{"compound": "Ti5N2", "space_group": "C2/c, no. 15", "method": "r2SCAN meta-GGA", "density [g/cm³]": 4.83, "energy above competing phases [meV/atom]": 30, "cohesive energy [eV/atom]": 5.93, "states at Fermi level [per eV per atom]": 0.52}
{"compound": "WOs3B8", "space_group": "P6_3/mmc, no. 194", "method": "r2SCAN meta-GGA", "density [g/cm³]": 12.82, "energy above competing phases [meV/atom]": -5, "cohesive energy [eV/atom]": 7.10, "states at Fermi level [per eV per atom]": 0.15}
{"compound": "WMoO6", "space_group": "P1, no. 1", "method": "r2SCAN+U", "density [g/cm³]": 5.86, "energy above competing phases [meV/atom]": 3}
{"compound": "MgTiWO6", "space_group": "R3, no. 146", "method": "r2SCAN meta-GGA", "density [g/cm³]": 5.66, "energy above competing phases [meV/atom]": 99, "cohesive energy [eV/atom]": 6.27}